Calculated properties

Compound & Symmetry & Case & Theory & Calculated E$_{g}$ [eV] \\
\hline
Sc$_{2}$CuIn & P4/mmm & with the lattice vectors of Sc$_{2}$AuIn & DFT-PBEsol & 0.0 \\